PBEsol predicts that CaHfO3 in its perovskite form ((001) film at -2% biaxial strain, space group P21/m, pseudocubic axes a ≤ b) (remark: not checked against measurements) has a lattice constant a of 3.895 Å, a lattice constant b of 3.895 Å, a lattice constant c of 4.030 Å, a volume per formula unit of 61.10 Å³, a mean bond angle at the anions that join octahedra of 144.7 degrees and a largest deviation of a cell angle from 90° of 1.9 degrees. r²SCAN+rVV10 gives a freestanding ZrO2 membrane with (101) faces and 8 cation layers, derived from the polar oIII polymorph (Pca2_1) (polar axis c, at -3% biaxial strain, bare, faces named by its polarization as cut) (remark: not checked against measurements; the film left that phase as it relaxed, and what it became depends on the search) a mean cation Bader charge in cation layer 7 (counted from the polarization's positive face) of 2.66 e and a mean cation Bader charge in cation layer 8 (counted from the polarization's positive face) of 2.61 e. optB88-vdW//rev-vdW-DF2 gives MoO2I2 on Mo(110) with 10.7 preadsorbed O atoms per nm² (1.12 nm² cell) (remark: the same calculation in rev-vdW-DF2 missed its lab check on clean surfaces; the layer rearranges into a higher form than its reference, and a lower one may exist; it may split as it lands; the layer has a lower arrangement that the search missed) an adsorption energy (negative if bound) of -3.25 eV and a change in adsorption energy from the clean surface (positive if weaker) of 2.90 eV. PBE0-D3(BJ)//ωB97X-D3(BJ) predicts that the gas-phase ligand exchange TaCl5 + SiH2I2 → TaCl4I + SiH2ClI (remark: not checked against measurements) has a reaction enthalpy at 298 K of 1.2 kJ/mol.